Task: estimate the r²SCAN+SOC result for Ta3VCo2 (Fmm2) (+1.5% uniaxial strain along [001], other dimensions held).
Answer: mean density of states in a window of roughly ±0.2 eV centred on EF 0.915 states/eV per atom

Q: What does DFT (r2SCAN) give for Rb3SbTe4 (I-43m)?
A: The harmonic average of the effective mass of holes over crystal directions is 1.135 m₀, the C11 is 22.26 GPa, the C12 is 5.29 GPa and the C44 is -0.23 GPa.

Q: What does MS2 give for A15 tantalum?
A: The mean density of states in a window of roughly ±0.2 eV centred on EF is 0.993 states/eV per atom.

Task: estimate the DFT (r2SCAN) result for delafossite AgAlO2 (R-3m) (+1.5% uniaxial strain along [11-20], other dimensions held).
Answer: electron effective mass m* 0.51 m₀